Calculated properties

trigonal NbVN2 (P3m1, No. 156) (uniaxial strain ε = +2% along [1-100]) was studied in vdW-DF-cx, where its average band velocity magnitude at E_F equals 2.684 10⁵ m/s.
In3GaTe4 (I422) (+3% biaxial strain in the (110) plane) was studied in r²SCAN, where its strain energy equals 9.190 meV/atom and its mean biaxial stress (tension positive) equals 1.468 GPa.
Within SevenNet-0 (machine-learned potential), orthorhombic ordered Ba0.5Sr0.5ZrO3 (Amm2, No. 38) is found to have a volume per atom of 15 Å^3/atom.
Within PBE, trigonal Pb6S5Se (P-3m1, No. 164) is found to have a calculated smallest valence-to-conduction band gap at the same k-point of 0.158 eV.
monoclinic ordered Ba0.25Sr0.75SiN2 (Cm, No. 8) (-1.5% biaxial strain parallel to (001)) was studied in revPBE+D3(BJ), where its m_e* equals 2.25 m₀.
Within PBEsol, MgCd2ZnO4 (Pm) (+2.4% biaxial strain in the (001) plane) is found to have a calculated smallest valence-to-conduction band gap at the same k-point of 0.496 eV.
Hf3Zr2O10 (I4/mmm) was studied in r²SCAN, where its lattice parameter a equals 3.575 angstrom, its c-axis length equals 25.29 angstrom, its mass density equals 9.019 g/cc, its mean nearest-neighbor separation equals 2.186 angstrom, its distance from hafnium to the closest atom in its first coordination shell equals 2.183 angstrom and its maximum distance from Hf to its first-shell neighbors equals 2.185 angstrom.
Within PET-OMat-S (machine-learned potential), rhombohedral Sc5In2N7 (R-3m, No. 166) is found to have a Hill-averaged shear modulus G_H of 114.4 GPa, an E_VRH of 283.7 GPa, an elastic tensor component C11 of 364.4 GPa, an elastic tensor component C12 of 101.3 GPa, an elastic tensor component C13 of 89.06 GPa and an elastic tensor component C33 of 353.3 GPa.
RuFe2Pt (P4/mmm) was studied in WC, where its density of electronic states g(E) within roughly 0.4 eV on either side of the Fermi level equals 1.025 states/eV per atom and its largest local magnetic moment (spin contribution) equals 2.506 Bohr magnetons.
orthorhombic Na2NiAs2 (Cmcm, No. 63) was studied in LDA, where its mass density equals 4.359 g/cc, its mean nearest-neighbor separation equals 2.582 angstrom, its lattice parameter a equals 5.775 angstrom, its unit-cell parameter b equals 13.06 angstrom, its c-axis length equals 5.141 angstrom and its mean first-shell distance ⟨R⟩ for the Na site equals 3.245 angstrom.
Within MACE-MPA-0 (machine-learned potential), monoclinic GeHf2N4 (P21/m, No. 11) (remark: without LO-TO splitting) is found to have a highest Γ-point phonon frequency of 674 cm⁻¹.
Within PBE, CrTaNbC3 (Amm2) (no spin) (remark: doubtful: it includes the strain energy of another functional's geometry) is found to have an E − E(FM start) of 373.0 meV per Cr atom.